Computed values

Br1 O1 Tl1 in Pmmn was studied in r²SCAN+rVV10, where its electron density-of-states effective mass equals 0.21 m₀, its smallest principal value of the conduction-band effective mass tensor equals 0.18 m₀, its m*_e along the heaviest axis equals 0.24 m₀, its splitting between the lowest and next conduction bands at the conduction band minimum equals 2.44 eV, its m*_DOS,h equals 4.87 m₀ and its minimum eigenvalue of the hole effective-mass tensor equals 0.75 m₀.